DFT results

PET-OMat-S+D3(BJ) (machine-learned potential) run on tetragonal KRbNa2Se2 (space group P4mm) finished: C44 = 10.45 GPa, Poisson's ratio νH in the Hill approximation = 0.264, isotropic aggregate VP = 3.494 km/s, transverse wave speed cT in a polycrystalline solid = 1.978 km/s, Debye temperature from elastic constants = 213.0 K
GGA-PBEsol run on MgBeGe2P4 (space group I-4), +2% biaxial strain in the (110) plane finished: ΔE vs. the undeformed cell = 7.635 meV per atom, average in-plane stress (tensile positive) = 3.081 GPa
r2SCAN meta-GGA run on orthorhombic Ge2SiN4 (space group Imma), (001)-plane biaxial strain: -0.75% finished: lowest zone-center optical phonon frequency (negative if imaginary) = 180.9 cm-1, orientation-averaged phonon thermal conductivity at 300 K = 61.68 W/m·K, orientation-averaged phonon thermal conductivity at 300 K for isotopically pure material = 66.30 W/m·K
PET-OMAD-S (machine-learned potential) run on orthorhombic KLiSe (space group Pnma) finished: bulk modulus K = 25 GPa